First-principles data

r2SCAN predicts that double perovskite La$_2$LiO$_6$Re has a min. internuclear distance of 1.940 Å.
r2SCAN predicts that the (110) facet of Al$_2$CuNi$_3$ in P4/mmm (6.1 Å film) has an electronic density of states near the Fermi level (within about 0.2 eV) of 0.438 states/eV per atom.
r2SCAN gives CaCl$_4$I$_2$RbV in C2 an atomic volume of 34.3 Å³/atom.
r2SCAN+rVV10 gives the (001) facet of CoHf$_2$Ni$_6$ in C2/m (17.8 Å film) (remark: doubtful: it includes the strain energy of another functional's geometry) a surface energy γ of 2.71 J m⁻².
r2SCAN predicts that ordered K$_{0.5}$Na$_{0.5}$Li$_2$AgI$_4$ in Cm has an atomic volume of 37.5 Å³/atom.
HISS predicts that the (11-20) facet of Mg$_5$P$_4$Sr in P-3m1 (4.2 Å film) (remark: doubtful: it includes the strain energy of another functional's geometry) has a surface energy γ of 0.84 J m⁻².
PBEsol gives O$_6$PrSbSr$_2$ in P2$_1$/c a formation energy from the elements of -2.67 eV atom⁻¹.
PBEsol gives the (111) facet of Ir$_3$Ru in Pm-3m (11.0 Å film) a surface energy γ of 2.81 J m⁻².